Formula & Space group & System & experimental value & Theory & Remark & Result \\
\hline
Hf3TaNb2C6 & C2/m & - & - & BEEF-vdW & - & density of electronic states g(E) within roughly 0.4 eV on either side of the Fermi level 0.301 states/eV per atom \\
B2 CoFe & Pm-3m & Sc substituting for Co, 12.5% Sc & - & DFT-PBEsol & - & density of electronic states g(E) within roughly 0.4 eV on either side of the Fermi level 0.826 states/eV per atom; spin polarization P close to the Fermi level -56.36 %; total spin magnetic moment of the cell 32.01 Bohr magnetons; largest on-site spin moment 2.601 Bohr magnetons \\
RhCoCuAl3 & C2 & Au substituting for Rh, 1 in 4 & - & vdW-DF-cx & - & density of electronic states g(E) within roughly 0.4 eV on either side of the Fermi level 0.435 states/eV per atom \\
Zr$_{10}$In$_3$Bi$_3$ & P$\bar{6}$2m, #189 & neutral N$_{\mathrm{i}}$, 32-atom simulation cell & - & DFT-r2SCAN & - & density of electronic states g(E) within roughly 0.4 eV on either side of the Fermi level 0.633 states/eV per atom \\
Cu$_5$Zn$_2$Ga & I4/mmm, #139 & - & - & EV93 & - & density of electronic states g(E) within roughly 0.4 eV on either side of the Fermi level 0.276 states/eV per atom \\
Y$_2$Cu$_4$AlGe$_3$ & P$\bar{4}$m2, #115 & In$_{\mathrm{Al}}$, on 1 of 4 sublattice sites & - & DFT (LDA) & - & density of electronic states g(E) within roughly 0.4 eV on either side of the Fermi level 0.334 states/eV per atom \\
Hf$_3$ZrRh$_2$ & P4mm, #99 & Nb$_{\mathrm{Zr}}$, on 1 of 4 sublattice sites & - & DFT-HSE06 & - & density of electronic states g(E) within roughly 0.4 eV on either side of the Fermi level 0.524 states/eV per atom \\
La$_2$NiN$_2$ & I4/mmm, #139 & O$_{\mathrm{N}}$, on 1 of 10 sublattice sites & - & rev-vdW-DF2+U & doubtful: the average over energy may be far from the value at the Fermi level itself, and can even change the other way & density of electronic states g(E) within roughly 0.4 eV on either side of the Fermi level 0.161 states/eV per atom \\
HfPt8 & I4/mmm & neutral O interstitial, 27-atom cell & - & DFT-r2SCAN & - & density of electronic states g(E) within roughly 0.4 eV on either side of the Fermi level 0.846 states/eV per atom \\
Nb$_2$WSi$_3$C$_6$ & P3m1, #156 & neutral Nb$_{\mathrm{W}}$, 48-atom simulation cell & - & SG4 & - & density of electronic states g(E) within roughly 0.4 eV on either side of the Fermi level 0.263 states/eV per atom \\
YNbN$_2$ & Pnma, #62 & - & - & DFT-HSE06 & - & density of electronic states g(E) within roughly 0.4 eV on either side of the Fermi level 0.200 states/eV per atom \\
Au$_3$Zn & P$\bar{6}$m2, #187 & - & - & DFT-r2SCAN & doubtful & density of electronic states g(E) within roughly 0.4 eV on either side of the Fermi level 0.364 states/eV per atom \\
ZrMo$_2$N$_3$ & P6$_3$/mcm, #193 & neutral Vac$_{\mathrm{N}}$, 36-atom simulation cell & - & SCAN+rVV10 & - & density of electronic states g(E) within roughly 0.4 eV on either side of the Fermi level 0.448 states/eV per atom \\
Mn & I-43m & - & ordered moment 0.5 μB (α (A12), for Mn, 24g2 site) & DFT-r2SCAN & doubtful & density of electronic states g(E) within roughly 0.4 eV on either side of the Fermi level 0.838 states/eV per atom; spin polarization P close to the Fermi level -6.40 %; largest on-site spin moment 4.246 Bohr magnetons \\
WRh3 & P63/mmc & Pd substituting for Rh, 1 in 18 & - & DFT (LDA) & doubtful: the average over energy may be far from the value at the Fermi level itself, and can even change the other way & density of electronic states g(E) within roughly 0.4 eV on either side of the Fermi level 0.727 states/eV per atom \\
Ni$_6$In$_2$C & Fm$\bar{3}$m, #225 & - & - & TM & - & density of electronic states g(E) within roughly 0.4 eV on either side of the Fermi level 0.529 states/eV per atom \\
CsLiHgF$_6$ & P312, #149 & neutral F$_{\mathrm{i}}$, 27-atom simulation cell & - & DFT-PBEsol & doubtful: the cells may differ in a second way, such as a distortion that only some of them made, so their differences needn't come from the stated change & density of electronic states g(E) within roughly 0.4 eV on either side of the Fermi level 0.462 states/eV per atom \\
Mg$_5$Pd$_6$Sn & P2/m, #10 & - & - & DFT-r2SCAN & - & density of electronic states g(E) within roughly 0.4 eV on either side of the Fermi level 0.370 states/eV per atom \\
spinel cobalt orthogermanate & - & - & ordered moment 3.2 μB (spinel, for Co, neutron diffraction) & DFT-PBEsol & - & density of electronic states g(E) within roughly 0.4 eV on either side of the Fermi level 0.621 states/eV per atom; spin polarization P close to the Fermi level -98.99 %; largest on-site spin moment 2.517 Bohr magnetons \\
Y$_2$Ir$_3$GaSi$_4$ & C222, #21 & Pb$_{\mathrm{Si}}$ (site 3 of 3), on 1 of 12 sublattice sites & - & HSE12 & - & density of electronic states g(E) within roughly 0.4 eV on either side of the Fermi level 0.328 states/eV per atom \\
Ag$_2$SnGeTe$_4$ & Fmm2, #42 & neutral H$_{\mathrm{i}}$, 32-atom simulation cell & - & DFT (LDA) & - & density of electronic states g(E) within roughly 0.4 eV on either side of the Fermi level 0.251 states/eV per atom \\
A15 V$_3$Au & - & Sb$_{\mathrm{Au}}$, doped with 12.5% antimony & - & DFT-r2SCAN & - & density of electronic states g(E) within roughly 0.4 eV on either side of the Fermi level 1.244 states/eV per atom \\
HfFe$_4$Pd & F$\bar{4}$3m, #216 & neutral Pd$_{\mathrm{Hf}}$, 24-atom simulation cell & - & DFT-r2SCAN & - & density of electronic states g(E) within roughly 0.4 eV on either side of the Fermi level 0.676 states/eV per atom; spin polarization P close to the Fermi level -53.91 %; total spin magnetic moment of the cell 41.3 Bohr magnetons; largest on-site spin moment 2.764 Bohr magnetons \\
Pt2CuAl & P4/mmm & Ga substituting for Cu, 1 in 8 & - & DFT-PBEsol & - & density of electronic states g(E) within roughly 0.4 eV on either side of the Fermi level 0.218 states/eV per atom \\